Calculated properties

rhombohedral InSc2AlO6 [#146]
functional: PBE
remark: doubtful: it includes the strain energy of another functional's geometry
ΔE_mix vs. R3 InSc3O6 and R3 InAl3O6: 14.17 meV per atom